Computed values

Compound & Symmetry & Method & Remark & Result & measured \\
\hline
KRbI2O6 & Pm, #6 & GGA-PBEsol & - & ΔH_f -1.1 eV/atom & - \\
Nb5MoC3N3 & P3m1, #156 & r²SCAN & - & phonon contribution to the basal-plane electrical resistivity at room temperature 26.78 μΩ cm; phonon resistivity ρ_ph parallel to c at room temperature 89.39 μΩ cm; λ_ep 0.436; electron mean free path (EMFP) at room temperature 5.139 nm & - \\
magnesium cadmium beryllium telluride Mg2Cd2BeTe5 & R3m, #160 & r²SCAN & without LO-TO splitting & highest phonon wavenumber at q = 0 (without LO–TO splitting) 465 cm-1 & - \\
tantalum niobium ruthenium nitride Ta2NbRuN4 & Pmm2, #25 & r²SCAN & - & computed bandgap energy 0.0 eV & - \\
Al6N2P2SbAs & P1, #1 & HSE & - & V/N 18 Å³/atom & - \\
zinc titanium oxide ZnTiO3 & Cmc21, #36 & DD-RSH-CAM & - & computed minimum direct band gap 5.355 eV & ZnTiO3 (R-3): band gap 3.1 eV \\
Cu-Al compound CuAl & P42/mmc, #131 & r²SCAN & doubtful & density of states N(E) averaged over approximately E_F ± 0.2 eV 0.241 states/eV per atom & - \\
CuCd & Pnma & r²SCAN & - & lowest optical phonon frequency at Γ (imaginary shown as negative) 46.59 cm-1 & - \\